First-principles data

When a single Mo adatom on Cu(100) with Mg in a quarter of its top layer is calculated with r2SCAN+rVV10 (remark: this method missed its lab check on metal adatoms; the added element's arrangement is assumed; one such structure, met by chance), the adsorption energy vs. the gas-phase atom in the incorporated or restructured geometry is -3.041 eV.